crystal, case, functional, remark, harmonic frequency [cm-1]
α-cristobalite SiO2(101) with 4.9 single silanols per nm², "band of the O-H stretch of weakly hydrogen-bonded OH bonded to Si (the higher in wavenumber of 2 such; one mode per cell) at the reacting site after the step O-H* + MoCl5 → O-MoCl4* + HCl, 1.6 nm² cell", DFT-PBEsol, such values missed their lab check in r2SCAN+rVV10; the product may have lower forms, 3594